| Formula | Case | Theory | Remark | Angle of its flight from the normal (as the HfF2O comes clear) [degrees] | Kinetic energy of its lateral motion (as the HfF2O comes clear) [eV] | Kinetic energy of its rotation and vibration (as the HfF2O comes clear) [eV] | Kinetic energy of the slab (as the HfF2O comes clear) [eV] | Largest displacement in the slab (as the HfF2O comes clear) [Å] |
|---|---|---|---|---|---|---|---|---|
| hydroxylated monoclinic HfO2(-111), with 2.3 terminal OH and 2.3 bridging OH per nm², then modified (OH replaced by F: 3.1 per nm²) | recoil ejection of HfF2 from the surface, kick along the outward normal to the group HfF2 as a whole with ligands that it shared with its neighbours, which has 5 Hf-O and 1 F-Hf bonds to the surface and whose Hf lies 1.85 Å below the highest atom, 1.31 nm² cell at 0 K, one trajectory after a recoil of 17.37 eV | r2SCAN molecular dynamics | may be off, as the trajectory didn't conserve energy well | 48 | 0.88 | 0.72 | 3.09 | 0.62 |